CHCHCHCH(C)O adsorbed on Mo(111) | rev-vdW-DF2 | shortest C-Mo distance (adsorbate C, surface Mo): 2.15 Å | shortest O-Mo distance (adsorbate O, surface Mo): 2.07 Å | longest C–C bond in the adsorbed species: 1.54 Å | C–O bond length in the adsorbate: 1.48 Å